Calculated properties

1. Ti10O19 (titanium oxide) (P-1, triclinic): DFT (r2SCAN) (remark: the magnetic order is undecided) net magnetization 0.03 μB per atom